Task: estimate the r2SCAN result for InGaPSb(11-20) in P3m1, #156 (4.3 Å slab) (remark: doubtful: it includes the strain energy of another functional's geometry).
Answer: surface energy 0.26 J/m2

Task: estimate the PBE result for HfCoSi(110) in F-43m, #216 (10.2 Å slab).
Answer: surface energy 1.69 J/m2

Q: What does PBE+D3(BJ) give for AgBiAsI(11-20) in R3m, #160 (6.2 Å slab) (remark: doubtful: it includes the strain energy of another functional's geometry)?
A: The surface energy is 0.50 J/m2.

Task: estimate the PET-OMat-S+D3(BJ) (machine-learned potential) result for YSc4N5(100) in C2/m, #12 (9.3 Å slab).
Answer: surface energy 3.30 J/m2

Q: What does SevenNet-l3i5 (machine-learned potential) give for ZnHgTe2(11-20) in R3m, #160 (4.5 Å slab)?
A: The surface energy is 0.09 J/m2.

Q: What does PBE give for the (11-20) surface of CaHfNP in R3m (3.5 Å film)?
A: The surface energy is 0.73 J/m2.

Q: What does LAK give for copper silver sulfide(010) in Cmcm, #63 (13.7 Å slab) (remark: doubtful: it includes the strain energy of another functional's geometry)?
A: The surface energy is 0.39 J/m2.

Q: What does PBEsol give for TiTaRu2(110) in Fm-3m, #225 (8.8 Å slab) (remark: doubtful: it includes the strain energy of another functional's geometry)?
A: The surface energy is 2.49 J/m2.

Task: estimate the PBEsol result for ZrTi3N4(010) in C2/m, #12 (7.6 Å slab).
Answer: surface energy 2.95 J/m2

Q: What does r2SCAN give for the (11-20) surface of GeSi3C3Sn in P3m1 (5.1 Å film) (remark: doubtful: it includes the strain energy of another functional's geometry)?
A: The surface energy is 1.21 J/m2.

Task: estimate the PBE+rVV10L result for AuCuSn8(010) in C222, #21 (5.9 Å slab) (remark: doubtful: it includes the strain energy of another functional's geometry).
Answer: surface energy 0.45 J/m2

Task: estimate the PBE result for CaEu(11-20) in P-6m2, #187 (9.7 Å slab).
Answer: surface energy 0.51 J/m2

Task: estimate the r2SCAN result for the (0001) surface of GaInO3 in R-3 (4.7 Å film).
Answer: surface energy 1.42 J/m2

Task: estimate the PBE result for CoCu2(001) in I4/mmm, #139 (11.2 Å slab).
Answer: surface energy 1.50 J/m2

Q: What does optB88-vdW give for Ga2NP(11-20) in P3m1, #156 (7.1 Å slab) (remark: doubtful: it includes the strain energy of another functional's geometry)?
A: The surface energy is 0.52 J/m2.

Task: estimate the PBE result for the (11-20) surface of In3PAs2 in P3m1 (6.5 Å film).
Answer: surface energy 0.52 J/m2